Simulation summary

trigonal Mg₈SeTe₇ (P3m1, trigonal) by PET-OMat-S (machine-learned potential) (remark: without LO-TO splitting) => maximum zone-center phonon frequency (no LO-TO splitting) 290 cm-1
orthorhombic Ta₂NbB₄ (Immm, orthorhombic) by r2SCAN meta-GGA => formation enthalpy -0.84 eV per atom
monoclinic CaBiS₂Br (C2/m, monoclinic) by TASK => mh* (harmonic average over directions) 2.179 m_e
BaAg2PtAu (I4mm) by r2SCAN meta-GGA => ρλ figure of merit for c-axis transport 13.29 10⁻¹⁶ Ω m²